Calculated properties

We ran DFT (r2SCAN) on a (211) slab of Ti-Mn-Ru compound TiMnRu2 (Fm-3m, no. 225) and found that its surface energy is 2.65 J/m².
When a (10-10) slab of YSc2Bi2Te (yttrium scandium bismuth telluride) (P6_3/mmc, no. 194) is calculated with DFT (r2SCAN), the surface energy is 0.63 J/m².
When a (100) slab of Ba4Mn2Hf2O11 (barium manganese hafnium oxide) (P4_2/mmc, no. 131) is calculated with DFT (r2SCAN) (remark: may be polar), the surface energy is 1.12 J/m².
We ran DFT (r2SCAN) on a (100) slab of LiFeCr4S8 (lithium iron chromium sulfide) (F-43m, no. 216) (remark: may be polar) and found that its surface energy is 0.67 J/m².
When a (110) slab of Cs2MgGe4 (cesium magnesium germanide) (Cmcm, no. 63) is calculated with DFT (r2SCAN) (remark: may be polar), the surface energy is 0.31 J/m².
We ran r²SCAN+rVV10 on the (10-11) surface of C69N4 (R3) and found that its surface energy is 2.72 J/m².
We ran DFT (r2SCAN) on a (20-1) slab of Sr2Tc3O8 (strontium technetium oxide) (Cmmm, no. 65) and found that its surface energy is 1.20 J/m².
We ran DFT (r2SCAN) on a (103) slab of Be4CaCN2 (P4/mmm, no. 123) and found that its surface energy is 1.42 J/m².
We ran DFT (r2SCAN) on a (100) slab of Mn-Rh-Al compound Mn4RhAl (Amm2, no. 38) and found that its surface energy is 1.90 J/m².
We ran DFT (r2SCAN) on a (110) slab of Th-Co-In compound Th2Co2In (P4/mbm, no. 127) (NM calculation) and found that its surface energy is 1.34 J/m².
We ran DFT (r2SCAN) on a (150) slab of BaCdAs2 (barium cadmium arsenide) (Imm2, no. 44) (alt. termination) and found that its surface energy is 0.53 J/m².
When a (102) slab of chalcopyrite magnesium silicon nitride is calculated with r²SCAN+rVV10, the surface energy is 2.57 J/m².
When a (111) slab of Ti3Mn2FeN (titanium manganese iron nitride) (F-43m, no. 216) (alt. termination) is calculated with DFT (r2SCAN), the surface energy is 2.11 J/m².
We ran r²SCAN+U+rVV10 on a (021) slab of WFeBr3Cl3 (Pmma, no. 51) (remark: perhaps lowered by a distortion) and found that its surface energy is 0.12 J/m².
We ran r²SCAN+rVV10 on a (01-3) slab of Sn3Pb5TiRb2Cs10S4 (P-1, no. 2) and found that its surface energy is 0.26 J/m².
When a (102) slab of Mn-Pd-Pt compound MnPdPt (P4/mmm, no. 123) is calculated with DFT (r2SCAN), the surface energy is 1.98 J/m².
We ran DFT (r2SCAN) on a (110) slab of calcium dichloride (Fm-3m, no. 225) and found that its surface energy is 0.28 J/m².
When a (001) slab of NaSrAs (sodium strontium arsenide) (P4/nmm, no. 129) is calculated with DFT (r2SCAN), the surface energy is 0.57 J/m².
We ran r²SCAN+U on a (11-20) slab of TiGaIn3Fe6MnO18 (P312, no. 149) and found that its surface energy is 1.12 J/m².
We ran DFT (PBEsol) on a (10-11) slab of Bi3ZrIr4O14 (bismuth zirconium iridium oxide) (R-3m, no. 166) and found that its surface energy is 1.14 J/m².
We ran DFT (r2SCAN) on a (010) slab of LiB2C5N (Imm2, no. 44) and found that its surface energy is 0.32 J/m².
We ran DFT (r2SCAN) on a (001) slab of Cs4Fe2Mo2O11 (cesium iron molybdenum oxide) (P2_1/m, no. 11) and found that its surface energy is 0.17 J/m².
We ran r²SCAN+rVV10 on the (201) surface of Co2MnO5(OH) (Cm) and found that its surface energy is 1.38 J/m².
When a (013) slab of Pr3Ni4As4 (praseodymium nickel arsenide) (Immm, no. 71) (NM calculation) is calculated with DFT (r2SCAN), the surface energy is 1.09 J/m².